First-principles data

With r2SCAN+rVV10, we obtain for w-Zn₀.₆₇Mg₀.₃₃O with 4.17% Si and 4.17% compensating vacancies on the cation sublattice (zero external stress, random alloy modelled by one Zn₂₈Mg₁₆Si₂O₄₈ SQS) a density of 4.540 g/cm³, an effective polar phonon frequency (perpendicular to c) of 426 cm-1 and an effective polar phonon frequency (along c) of 390 cm-1.

Calculations on Pd randomly substituted for Ir in iridium (space group Fm3̄m) (c = 2.9/100 per lattice site) with PBEsol yield a density of 22.3 g/cm³ and a volume change from the perfect crystal with as many sites (uncertain by 0.5 points or more) of 0.1 %.

Calculations on solid Pr(C5H4SiMe3)3 (C5H4SiMe3 has SMILES C[Si](C)(C)c1cc[cH-]c1) (crystal type: molecular, space group: Pbca, formula units per cell: 8) with rev-vdW-DF2 yield a density of 1.399 g/cm³, a shortest lattice constant of 8.282 Å, a middle lattice constant of 21.843 Å and a longest lattice constant of 29.022 Å.

With rev-vdW-DF2, we obtain for solid Hf(C7H14NO)4 (C7H14NO has SMILES CC(C)N=C([O-])C(C)C) (molecular crystal, space group P-1, 4 formula units per primitive cell, hypothetical packing copied from the Zr analogue) a density of 1.427 g/cm³.

Calculations on the tetragonal P42/nmc phase of Hf₀.₅Zr₀.₅O₂ with Mg on 3.12% of the cation sublattice, 1.56% of O sites vacant for charge compensation and a further 1.56% vacant without compensation (zero external stress, random alloy modelled by one Zr₁₆Hf₁₅MgO₆₂ SQS) with r2SCAN+rVV10 (remark: the atoms moved further after the cell was relaxed, which leaves some stress) yield a density of 8.069 g/cm³.

Calculations on solid C12H36ClN2SbSi4 (SMILES C[Si](C)(C)[N]([Sb]([Cl])[N]([Si](C)(C)C)[Si](C)(C)C)[Si](C)(C)C) (molecular crystal, space group P21/c, 4 formula units per primitive cell) with rev-vdW-DF2 yield a density of 1.403 g/cm³ and a lattice constant along the unique axis of 23.649 Å.